| Formula | Symmetry | System | Method | Calculated band gap [eV] |
|---|---|---|---|---|
| Y2InGaO6 | P-6m2 | -1% uniaxial strain along [11-20] | PBE0@PBE | 4.66 |